First-principles data

Crystal	Space group	System	Theory	Specific surface energy [J/m^2]
CdRh2O4	No. 227	(111) surface	DFT-r2SCAN	1.77